Simulation summary

* the reaction MoH2Cp2* + H* → MoHCp2* + H2* on Si-terminated hexagonal MoSi2(10-11): harmonic transition-state theory on optB88-vdW//rev-vdW-DF2 (remark: the same calculation in rev-vdW-DF2 missed its lab check on barriers; the surface itself rearranges) lg(k<sub>rev</sub>/s⁻¹) at 300 °C, site-normalised, unit coverages 1.7
* the reaction AlH(acac)* → Al(acac)* + H* on Ni(111), acac: acetylacetonate: harmonic transition-state theory on optB88-vdW//rev-vdW-DF2 (remark: the same calculation in rev-vdW-DF2 missed its lab check on barriers) lg(k<sub>rev</sub>/s⁻¹) at 300 °C, site-normalised, unit coverages 11.8
* Al(CH<sub>3</sub>CH(CH<sub>2</sub>)CH<sub>3</sub>)3* + Ta(CH<sub>3</sub>)<sub>3</sub>Cl<sub>2</sub>* → Al(CH<sub>3</sub>CH(CH<sub>2</sub>)CH<sub>3</sub>)3Cl* + Ta(CH<sub>3</sub>)<sub>3</sub>Cl* on the Al-terminated Al<sub>3</sub>Ta(110) surface: harmonic transition-state theory on RPBE//rev-vdW-DF2 lg(k<sub>rev</sub>/s⁻¹) at 300 °C, site-normalised, unit coverages -3.5
* CCCHCO* fragmentation step giving CHCC* + CO* on an Co(0001) slab: harmonic transition-state theory on r2SCAN+rVV10//rev-vdW-DF2 (remark: the same calculation in rev-vdW-DF2 missed its lab check on barriers) lg(k<sub>rev</sub>/s⁻¹) at 300 °C, site-normalised, unit coverages 5.6